DFT results

According to r²SCAN+rVV10 with HSE06 band edges, an I4/mmm Cs2HgO2(110)/Cmc2_1 Bi2GeO5(100) heterostructure (remark: this method missed its lab check) has a band offset CBM(Cs2HgO2) − CBM(Bi2GeO5) of 0.49 eV.

At the r²SCAN+rVV10 with HSE06 band edges level, a F-43m AlP(111)A/F-43m GaAs(111)B heterostructure, fit 3 (remark: not checked against measurements) shows a band offset CBM(AlP) − CBM(GaAs) of -0.33 eV.

At the r²SCAN+rVV10 with HSE06 band edges level, a R-3m NaYS2(10-14)/Fm-3m PbF2(110) heterostructure (remark: this method missed its lab check) shows a band offset CBM(NaYS2) − CBM(PbF2) of 0.14 eV.

According to r²SCAN+rVV10 with HSE06 band edges, F-43m AlSb(110) on P21/m Bi2In4S9(001) (remark: this method missed its lab check) has a band offset CBM(AlSb) − CBM(Bi2In4S9) of 0.27 eV.

At the r²SCAN+rVV10 with HSE06 band edges level, P2/c ScNbO4(010) on R-3m Ge4As2Te7(0001) (remark: this method missed its lab check) shows a band offset CBM(ScNbO4) − CBM(Ge4As2Te7) of 1.43 eV.

According to r²SCAN+rVV10 with HSE06 band edges, a F-43m GaAs(111)B/Pnma PbBr2(001) heterostructure (remark: this method missed its lab check) has a band offset CBM(GaAs) − CBM(PbBr2) of -0.03 eV.

According to r²SCAN+rVV10 with HSE06 band edges, a R-3m GeSb2Te4(0001)/I4/mcm TlInTe2(100) heterostructure (remark: this method missed its lab check) has a band offset CBM(GeSb2Te4) − CBM(TlInTe2) of 0.20 eV.

According to r²SCAN+rVV10 with HSE06 band edges, a F-43m AlAs(110)/Pna2_1 BiInO3(100) heterostructure has a band offset CBM(AlAs) − CBM(BiInO3) of -0.39 eV.

At the r²SCAN+rVV10 with HSE06 band edges level, an I-43d Bi4Ge3O12(100)/Cm AlGa3N4(010) [wurtzite (11-20)] heterostructure (remark: this method missed its lab check) shows a band offset CBM(Bi4Ge3O12) − CBM(AlGa3N4) of -0.12 eV.

According to r²SCAN+rVV10 with HSE06 band edges, a R-3m Bi2GeTe4(0001)/Pnma BiF3(100) heterostructure (remark: this method missed its lab check) has a band offset CBM(Bi2GeTe4) − CBM(BiF3) of -2.25 eV.

At the r²SCAN+rVV10 with HSE06 band edges level, I4/mmm Bi2O2Se(112) on P21/c Ba3P14(011) (remark: this method missed its lab check) shows a band offset CBM(Bi2O2Se) − CBM(Ba3P14) of -1.45 eV.

At the r²SCAN+rVV10 with HSE06 band edges level, a P4mm PbTiO3(100)/I4/mmm Bi2O2Se(101) heterostructure (remark: this method missed its lab check) shows a band offset CBM(PbTiO3) − CBM(Bi2O2Se) of 1.65 eV.

According to r²SCAN+rVV10 with HSE06 band edges, a Pca2_1 PtGeSe(010)/P4/nmm BiOBr(001) heterostructure (remark: this method missed its lab check) has a band offset CBM(PtGeSe) − CBM(BiOBr) of 0.29 eV.

According to r²SCAN+rVV10 with HSE06 band edges, a R-3m GeSb2Te4(0001)/I4/mmm BaO2(001) heterostructure (remark: this method missed its lab check) has a band offset CBM(GeSb2Te4) − CBM(BaO2) of -2.75 eV.

According to r²SCAN+rVV10 with HSE06 band edges, C2/m Ga2O3(100) on Fm-3m PbS(100) (remark: this method missed its lab check) has a band offset CBM(Ga2O3) − CBM(PbS) of 0.84 eV.

At the r²SCAN+rVV10 with HSE06 band edges level, a F-43m GaN(110)/Fm-3m PbS(100) heterostructure (remark: this method missed its lab check) shows a band offset CBM(GaN) − CBM(PbS) of 1.26 eV.

At the r²SCAN+rVV10 with HSE06 band edges level, P-4m2 InGaAs2(112) [zincblende (110)] on Pm-3m CsPbBr3(110) (remark: this method missed its lab check) shows a band offset CBM(InGaAs2) − CBM(CsPbBr3) of 0.26 eV.

At the r²SCAN+rVV10 with HSE06 band edges level, a F-43m InSb(110)/Pm-3m TlBr(110) heterostructure (remark: this method missed its lab check) shows a band offset CBM(InSb) − CBM(TlBr) of -0.01 eV.

At the r²SCAN+rVV10 with HSE06 band edges level, a P4/nmm BiOF(001)/Cmcm NaAlF4(010) heterostructure (remark: this method missed its lab check) shows a band offset CBM(BiOF) − CBM(NaAlF4) of -2.92 eV.

At the r²SCAN+rVV10 with HSE06 band edges level, I4/mmm Ca4P2O(001) on Fm-3m PbS(100) (remark: this method missed its lab check) shows a band offset CBM(Ca4P2O) − CBM(PbS) of 0.99 eV.

According to r²SCAN+rVV10 with HSE06 band edges, Pnnm FeP2(101) on I4mm Pb2ZrTiO6(110) [perovskite (100)] (remark: this method missed its lab check) has a band offset CBM(FeP2) − CBM(Pb2ZrTiO6) of -0.12 eV.

At the r²SCAN+rVV10 with HSE06 band edges level, a Fddd Sc2Se3(001)/Cmcm TlI(001) heterostructure shows a band offset CBM(Sc2Se3) − CBM(TlI) of -0.19 eV.

At the r²SCAN+rVV10 with HSE06 band edges level, I4/mmm Bi2O2Se(112) on I4/mmm Sr2ZnN2(110) shows a band offset CBM(Bi2O2Se) − CBM(Sr2ZnN2) of -1.24 eV.

According to r²SCAN+rVV10 with HSE06 band edges, an I4/mmm Bi2O2Se(103)/P-4m2 AlInP2(100) [zincblende (110)] heterostructure has a band offset CBM(Bi2O2Se) − CBM(AlInP2) of -1.54 eV.